Simulation summary

According to RPBE on r2SCAN geometries, Re(Mo) in Mo3Si [Pm-3n] (chemical-potential range limited by precipitation of the pure elements or by vacancies forming spontaneously, without other compounds as competing phases) (remark: not checked against measurements) has a Re impurity formation energy in the Mo-rich limit, referenced to bulk Re of 0.45 eV and a Re impurity formation energy in the Si-rich limit, referenced to bulk Re of 0.04 eV.
At the RPBE on rescaled rev-vdW-DF2 geometries level, a single Sc-for-Ru substitution in the terminating Al/Ru plane of RuAl(110) (remark: the same calculation in rev-vdW-DF2 missed its lab check on pure metals) shows a substitutional energy of Sc at the Ru site (μ_Sc and μ_Ru from the pure solids) of -0.97 eV and a segregation energy E_seg with respect to the same type of site at a depth of 4.2 Å (negative if this site is favoured) of -1.35 eV.